formula & space group & case & theory & remark & result \\
\hline
gas-phase dissociation Ge(OH)(OtBu)⁻ → Ge(OH)⁻ + OtBu & - & - & ωB97M-V//ωB97X-D3(BJ) & not checked against measurements & dissociation energy D_0 3.60 eV \\
aqueous equilibrium [Co(H2O)6]²⁺ + P2O7⁴⁻ ⇌ [Co(P2O7)(H2O)4]²⁻ + 2 H2O & - & ligand, in any protonation state: pyrophosphate & ωB97M-V/C-PCM//B3LYP-D4 with no outer waters & the same calculation in ωB97M-V/SMD missed its lab check & log10 of the complex formation constant at 25 °C 41.3 \\
amorphous oxide with a metal composition of In:Ga:Zn = 2:1:1 & - & O atom (neighbours Zn at 1.90 Å (which has 4 O), Zn at 1.96 Å (4 O), Zn at 1.97 Å (3 O), In at 2.19 Å (6 O); H at 2.14 Å; 2.02 Å from the defect) at an O vacancy holding one H (charge -1; as H on metal; the missing O was bonded to 1 Ga and 2 Zn; nearest metals Zn at 1.6 Å, Ga at 1.6 Å, Zn at 2.2 Å, Zn at 2.6 Å and In at 3.3 Å) & LAK ΔSCF on r2SCAN geometries & not checked against measurements; a learned potential made the glass; the structure isn't a minimum in HSE06; it may ionize in a larger cell; metals trap two of the electrons, and in HSE06 such forms are almost never as stable as charge +1; without the cell's charged background, about 0.2 eV higher per unit of positive charge & EB(O 1s) − ⟨EB(O 1s, defect-free film)⟩ -0.57 eV \\
*Al(CH3)2ClI → *Al(CH3)2Cl + *I on Al3Ti(110) (Al-terminated) & - & - & harmonic transition-state theory on optB88-vdW//rev-vdW-DF2 & the same calculation in rev-vdW-DF2 missed its lab check on barriers; an adsorbate has partly split & log10 of the reverse rate constant in s⁻¹ at 300 °C, per site at unit coverages 8.7 \\
Pca2₁ Hf0.75Zr0.25O2 with an uncompensated oxygen-vacancy concentration of 3.12% of the O sublattice & - & no applied stress, one quasirandom Hf24Zr8O62 supercell, single-domain homogeneous reversal, Pbcm-mediated, O crossing from one side of the cation planes to the other & r2SCAN+rVV10 & - & VTS per cation 32.09 Å3; calculated VBM–CBM gap (at the transition state) 2.14 eV \\
indium zinc oxide (amorphous, 1 In per 1 Zn) & - & H atom (of a hydroxyl; nearest O at 0.993 and 1.68 Å; its O has In at 2.15 Å (which has 6 O), In at 2.18 Å (6 O), In at 2.54 Å (6 O)) at interstitial H (charge +1; as a hydroxyl; nearest metals In at 2.6 Å, Zn at 2.6 Å, In at 2.7 Å, In at 2.9 Å and In at 3.0 Å) & r²SCAN & such values missed their lab check, which had only other elements; a learned potential made the glass; includes a lasting rearrangement of the glass & C_Q (e²qQ/h) of ²H 0.208 MHz; EFG asymmetry parameter η 0.05 \\
Ir(PF3) adsorbed on Si-terminated IrSi(011) (axes b < a < c) & - & - & rev-vdW-DF2 & - & Bader charge on the adsorbate (net) -0.66 e; work function change upon adsorption at one adsorbate per 1.57 nm² 0.21 eV; upper end of the adsorbate's harmonic vibrational spectrum 827 cm-1 \\
cubic Y2O3 & Ia-3 & Ge substituting for Y, site 8a, first coordination shell 6 × O, average site–O distance 2.28 Å & r2SCAN with HSE06 band edges & this method missed its lab check on levels & 0–0 transition energy for hole capture starting from charge state -1 3.12 eV; dFC (hole capture, initial charge state -1) 1.27 eV; ⟨ħω⟩ (h⁺ capture, initial q = -1) 50 meV; Huang–Rhys factor S (lower bound, hole capture, q = -1) 25.5; classical hole capture barrier (q = -1) 0.67 eV; emission bandwidth at 300 K for hole capture by a center of charge -1 0.69 eV \\
gaseous AlMe2(NSi2H6) & - & name: (disilylamido)dimethylaluminium & CCSD(T)//ωB97X-D3(BJ) & - & IP_vert 9.74 eV \\
gas-phase reaction RuOF3 → RuOF2 + F & - & - & a collision-limit estimate on PBE0-D3(BJ) with Lindemann falloff & not checked against measurements; a ground state's spin is unsure & upper-limit log10 k (k in s⁻¹) at 300 °C with 100 Pa of N2 as bath gas -11.9 \\
wurtzite ZnO & P63mc & N on O's site next to a vacancy of Zn, charge +1, spin 1, about C1 symmetry, nucleus: O with 4 Zn at 1.93 to 1.99 Å, 3.38 Å from the atom with the most spin & r2SCAN on HSE06 geometries & in a test radical the isotropic part was over 25% off the all-electron value & Fermi contact hyperfine coupling a_iso of ¹⁷O -4.16 MHz; electron–nuclear dipolar coupling constant T for ¹⁷O (A∥ = A_iso + 2T) -1.44 MHz \\
cobalt at the Σ5 (001) twist grain boundary in face-centered cubic rhodium & - & solute at its minimum-energy site, area per solute 0.72 nm² & r²SCAN & - & distance from the Co solute to the nearest Rh atom 2.62 Å; Bader charge of the Co solute 0.48 e; Hirshfeld-partitioned magnetic moment of solute Co 2.14 μ_B; Voronoi cell volume of the Co solute 13.1 Å3 \\